DFT results

SevenNet-0 (machine-learned potential) run on Sc3S2 in R-3c finished: ΔE_f = -1.48 eV/atom
PBEsol run on Hf₂Y₂N₃ in C2/m, No. 12 finished: ΔE_f = -1.64 eV/atom
r2SCAN run on Rh₅SiGe₂ in Pmc2₁, No. 26 finished: ΔE_f = -0.56 eV/atom
MACE-MPA-0 (machine-learned potential) run on Zr₂Bi₄Ag₃LiO₈Se₄ in C222, No. 21 finished: ΔE_f = -1.47 eV/atom
r2SCAN+rVV10 run on W4SnS10 in Cm (remark: doubtful: it includes the strain energy of another functional's geometry) finished: ΔE_f = -0.76 eV/atom
HSE06 run on Ca3Nb3Ir6AlZn2 in F222 (remark: doubtful: it includes the strain energy of another functional's geometry) finished: ΔE_f = -0.54 eV/atom
r2SCAN+rVV10 run on AgCsTeS₃ in P2₁/c, No. 14 finished: ΔE_f = -0.59 eV/atom
LDA run on TiNb₂Se₆ in C2/m, No. 12 (remark: doubtful: it includes the strain energy of another functional's geometry) finished: ΔE_f = -0.95 eV/atom
r2SCAN+rVV10 run on Co2Ga2Sn in P-3m1 finished: ΔE_f = -0.06 eV/atom
PET-OMat-S (machine-learned potential) run on Y4Hf2AsP5 in C2/m finished: ΔE_f = -1.51 eV/atom
LDA run on Pd3NiS8 in R-3m (remark: doubtful: it includes the strain energy of another functional's geometry) finished: ΔE_f = -0.41 eV/atom
HSE06 run on SnTi₂Mg in P4/mmm, No. 123 finished: ΔE_f = -0.19 eV/atom
r2SCAN+SOC run on AgIn2PSe2 in I-4m2 (remark: doubtful: it includes the strain energy of another functional's geometry) finished: ΔE_f = -0.47 eV/atom
r2SCAN+SOC run on GaPd₇As₂ in I4/mmm, No. 139 (remark: doubtful: it includes the strain energy of another functional's geometry) finished: ΔE_f = -0.44 eV/atom
PET-OMAD-S (machine-learned potential) run on Sn₃Pb₃S₂Se₄ in P3̄m1, No. 164 finished: ΔE_f = -0.49 eV/atom
SevenNet-l3i5 (machine-learned potential) run on ullmannite-type IrSbSe in P2₁3, No. 198 finished: ΔE_f = -0.45 eV/atom
HSE06 run on AlNi₁₂As₃ in P4/mmm, No. 123 finished: ΔE_f = -0.21 eV/atom
LDA run on InSnGaF6 in P3 (remark: doubtful: it includes the strain energy of another functional's geometry) finished: ΔE_f = -2.60 eV/atom
PBEsol run on Ga₄In₃ScO₁₂ in C2/m, No. 12 finished: ΔE_f = -2.03 eV/atom
PBEsol run on Hf₃Y₃La in Amm2, No. 38 finished: ΔE_f = 0.14 eV/atom
r2SCAN-L run on Hf2Ta6Si3Ge in C2 (remark: doubtful: it includes the strain energy of another functional's geometry) finished: ΔE_f = -0.51 eV/atom
PBEsol run on CoSn₂ (cobalt distannide) in I4/mcm, No. 140 finished: ΔE_f = -0.15 eV/atom
r2SCAN+SOC run on Sn₂InPt₃La₃ in Amm2, No. 38 finished: ΔE_f = -1.14 eV/atom
BLYP run on PbFe₂SrBa₂O₉ in P3̄m1, No. 164 (remark: doubtful: it includes the strain energy of another functional's geometry) finished: ΔE_f = -1.86 eV/atom